Formula, Space group, Case, Method, Remark, Result
Co(0001) (clean surface), -, "ordered monolayer of the phosphonic acid C11H25O4P (R-PO(OH)2 → RPO3H* + ½ H2, R = 11-hydroxyundecyl), Γ = 3.81 molecules nm⁻², 1/cell", r²SCAN+rVV10 on rev-vdW-DF2 geometries, this kind of calculation missed its lab check; such changes were mostly too negative, work function shift ΔΦ on coating -1.79 eV
CoHf2P, P21/m, "r2SCAN-relaxed structure, b < a < c", HSE06 + Boltzmann transport with a constant relaxation time, the same calculation in r2SCAN missed its lab check on Hall coefficients for a constant mean free path, direction-averaged initial slope dρ_H/dB of the ordinary Hall resistivity at 295 K (negative if electron-like) 0.454 ×10⁻¹⁰ m³/C
atomic O adsorbed on Mo(321), -, -, rev-vdW-DF2, -, shortest adsorbate-to-substrate O–Mo bond distance 2.02 Å
1H-AlCaSi, -, -, r²SCAN + Boltzmann transport with electron-phonon scattering, this method missed its lab check; the phonons aren't converged, "electron-phonon resistivity at 295 K along [100] 35.8 micro-ohm cm; phonon-limited electrical resistivity along c at 295 K 114 micro-ohm cm; phonon-limited electrical resistivity at 295 K from the direction-averaged conductivity 46.5 micro-ohm cm; phonon-limited electron mean free path at 295 K, calculated as ρλ divided by the phonon-limited resistivity 3.86 nm"
Ga3≡N• dangling bond near the SiO2/polar GaN interfaces, -, "1.0 Å into the GaN from interface 2, the N face, (000-1), of GaN against SiO2, total charge 0, reaction: N• + H2 → N-H + H", HSE06, one path at one site in one model; the products have a lower arrangement; not checked against measurements, backward barrier 1.03 eV
a free-standing (112) film of 8 cation layers cut from tetragonal (P42/nmc) Hf0.5Zr0.5O2, -, "indexed on a 3.6 × 3.6 × 5.2 Å cell, Hf and Zr in alternate planes, with 1 HF taken up on each face per 37 Å² cell", r²SCAN+rVV10, not checked against measurements; it may have no barrier to the lower form; sensitive to the arrangement of H; only metastable, CN_eff (cation layer 7 from the higher-E_vac side) 6.1; CN_eff (cation layer 8 from the higher-E_vac side) 5.6
rutile (titanium dioxide), -, "interstitial aluminum atom, Δμ_i = 0 for all elements, relative to the elemental phases", rev-vdW-DF2 with HSE06 band edges, a lower state may be missing; not checked against measurements, formation energy (E_F = E_g/2) -5.29 eV; preferred defect charge q with the electron chemical potential at mid-gap 3 e
monoclinic zirconium dioxide, P21/c, "zirconium-vacancy-assisted migration of zirconium-site tin, path: the lowest for long-range travel along one line, charge -4", r²SCAN, a rival form or path lies close; not checked against measurements, "ΔV_m (> 0 if the migration barrier rises under compression) -3.8 Å3; biaxial strain sensitivity of the activation energy for migration, (001) plane, tension positive -44 meV/%; strain sensitivity of the diffusion (migration) barrier, ∂E_m/∂ε, uniaxial stress along [100], tension positive 32 meV/%"
protonolysis reaction NbF5(g) + H2O2(g) → Nb(OOH)F4(g) + HF(g), -, -, PW6B95-D3(BJ)//ωB97X-D3(BJ), the same calculation in ωB97M-V missed its lab check on activation energies, ΔH‡(298 K) relative to separated reactants on the singlet surface 23.2 kJ/mol
"amorphous Si2N2O functionalized with NH2 at 1.7/nm², OH at 3.4/nm² and NH at 3.4/nm²", -, "reaction O-H* + HfCp(NMe2)3 → O-Hf(NMe2)3* + CpH (HfCp(NMe2)3 = (cyclopentadienyl)tris(dimethylamido)hafnium), supercell area of 1.18 nm²", optB88-vdW//r²SCAN+rVV10, r2SCAN+rVV10 missed its lab check on barriers; its edge-sharing tetrahedra may be unusually reactive; one patch of a glass that a learned potential made; the slab has a lower form, "activation energy E_a referenced to the adsorbed state 0.86 eV; transition-state level, with the zero of energy at the separated reactants -0.29 eV"
gaseous ZnMe2(SMe2), -, name: (dimethyl sulfide)dimethylzinc, ωB97X-D3(BJ), -, Hirshfeld charge q(Zn) 0.39 e; Hirshfeld group charge of each methyl ligand -0.28 e; Hirshfeld charge on the dimethyl sulfide ligand 0.16 e
IGZO, P2/m, "indium antisite on the gallium site, Ga and Zn ordered in rows, charge 0, atom: In with 5 O at 2.07 to 2.22 Å, part of the defect", r²SCAN, -, net Bader charge on In in the ground state 1.89 e
bare W(110), -, "reaction [C4H10O3Si]H* + MoCl5 → [C4H10O3Si]MoCl4* + HCl at a full inhibitor layer of butyltrihydroxysilane (bound by Si(nBu)(OH)3 → SiC4H11O3* + ½ H2; 5.4 per nm²), 1.48 nm² cell, gas at 10 Pa", transition-state theory on rev-vdW-DF2//r²SCAN+rVV10, "not checked against measurements; each molecule is taken to wait as the bound ion; from a constrained structure, not a true saddle; with estimated vibrations", log10 of the reactive sticking probability at 400 °C -13.5
8L WS2 (AbA BcB CaC AbA BcB CaC AbA BcB stacking), -, "stacking sequence read from the bottom up, capital letters denote anions", LDA, not checked against measurements, avg. ESP at layer 8 atoms minus avg. ESP at layer 7 atoms (bottom-up numbering) -91.1 mV
TMIn adsorbed on the clean Ni(111) surface, -, "coverage 1.20 per nm², reacted: split into InCH3 (on Ni) and 2 × CH3 (on Ni), 2 In-C bonds opened", vdW-DF2, the same calculation in r2SCAN+rVV10 missed its lab check; other products may be lower, reactive adsorption energy relative to the gas-phase molecule (negative = exothermic) -1.45 eV
5-layer stack of MoS2 in AbA BcB CaC BcB CaC stacking, -, "stacking sequence read from the bottom up, capital letters denote anions", LDA, not checked against measurements, cell parameter a (kept at the isolated-layer value) 3.120 Å; electrostatic potential jump from the vacuum below to the vacuum above -168.2 mV; out-of-plane 2D polarization (positive upward) -1.489 pC/m